Computed values

1. γ-titanium aluminide, 5 GPa: DFT (PBEsol) volume 15 Å³/atom